First-principles data

When an Au interstitial (Au_i) in Sb2SiTe4 (#166) is calculated with the study of a defect (r2SCAN+rVV10, against HSE06's band edges), the defect's formation energy in mid-gap, under the growth that favours it is 1.31 eV and the interstitial's formation energy in mid-gap, from its element is 1.14 eV.
When P at the Se position (P_Se) in Al4C2SeS (#82) is calculated with the study of a defect (r2SCAN, against HSE06's band edges), the defect's formation energy in mid-gap, under the growth that favours it is 1.33 eV and the defect's formation energy in mid-gap on its cheapest site, under the growth that favours it is 1.33 eV.
When interstitial Ni in Y3Si6N11 (P4bm) is calculated with the study of a defect (r2SCAN, against HSE06's band edges), the defect's formation energy in mid-gap, under the growth that favours it is 1.40 eV and the interstitial's formation energy in mid-gap, from its element is 1.40 eV.
We ran the study of a defect (r2SCAN, against HSE06's band edges, with one trapped carrier's self-interaction removed) on a Na interstitial (Na_i) in MoZrO5 (#15) and found that its defect's formation energy in mid-gap, under the growth that favours it is -0.39 eV and its interstitial's formation energy in mid-gap, from its element is -3.44 eV.
When a Mg interstitial (Mg_i) in ZrSi2O6 (#15) is calculated with the study of a defect (r2SCAN, against HSE06's band edges, with one trapped carrier's self-interaction removed), the defect's formation energy in mid-gap, under the growth that favours it is -0.70 eV and the interstitial's formation energy in mid-gap, from its element is -2.45 eV.
We ran the study of a defect (r2SCAN, against HSE06's band edges) on a Ni interstitial (Ni_i) in Cu2SiTe2Se (#36) and found that its defect's formation energy in mid-gap, under the growth that favours it is 1.40 eV and its interstitial's formation energy in mid-gap, from its element is 0.75 eV.
When Mn at the Hf position (Mn_Hf) in HfC2N4 (#60) is calculated with the study of a defect (r2SCAN, against HSE06's band edges), the defect's formation energy in mid-gap, under the growth that favours it is 1.83 eV.
When Cu at the Cd position (Cu_Cd) in AlCdAsSe (#160) is calculated with the study of a defect (r2SCAN+rVV10, against HSE06's band edges, with one trapped carrier's self-interaction removed), the defect's formation energy in mid-gap, under the growth that favours it is 0.58 eV.
When Ga on C's site in MgC20N2F28 (P-1) is calculated with the study of a defect (r2SCAN+rVV10, against HSE06's band edges), the defect's formation energy in mid-gap, under the growth that favours it is 5.27 eV.
When interstitial Ni in Ge3Si (P-4m2) is calculated with the study of a defect (r2SCAN, against HSE06's band edges), the defect's formation energy in mid-gap, under the growth that favours it is 2.23 eV and the interstitial's formation energy in mid-gap, from its element is 1.17 eV.
We ran the study of a defect (r2SCAN, against HSE06's band edges) on Mg at the Lu position (Mg_Lu) in ScLu3S6 (#146) and found that its defect's formation energy in mid-gap, under the growth that favours it is 0.09 eV.
We ran the study of a defect (r2SCAN, against HSE06's band edges) on a Cd self-interstitial (Cd_i) in CdHgSeS (#160) and found that its defect's formation energy in mid-gap, under the growth that favours it is 0.54 eV and its interstitial's formation energy in mid-gap, from its element is -0.46 eV.
We ran the study of a defect (r2SCAN+rVV10, against HSE06's band edges) on an In self-interstitial (In_i) in In3CuAs2Se2 (#115) and found that its defect's formation energy in mid-gap, under the growth that favours it is 1.99 eV and its interstitial's formation energy in mid-gap, from its element is 1.52 eV.
When a H interstitial (H_i) in MgAgAs-type SnAuSc is calculated with the study of a defect (r2SCAN, against HSE06's band edges), the defect's formation energy in mid-gap, under the growth that favours it is 1.73 eV.
We ran the study of a defect (r2SCAN+rVV10, against HSE06's band edges) on Cr on Si's site in AgCuCdSiTe4 (I-4) and found that its defect's formation energy in mid-gap, under the growth that favours it is 1.33 eV.
We ran the study of a defect (r2SCAN, against HSE06's band edges) on Cu at the Be position (Cu_Be) in Sn2BeMgP4 (#82) and found that its defect's formation energy in mid-gap, under the growth that favours it is 0.35 eV and its defect's formation energy in mid-gap on its cheapest site, under the growth that favours it is 0.35 eV.